At the r²SCAN+rVV10 level, neutral antisite Te on the Pb sublattice (site 1 of 5) in orthorhombic Pb5CdSe3Te3 [#25] (simulation box of 24 atoms) (remark: doubtful: the moment doesn't fit the electron count, so bands are partly filled on this k-mesh) shows a net spin magnetisation per cell of 0.593 μB and a maximum spin magnetic moment on a single atom of 0.214 μB.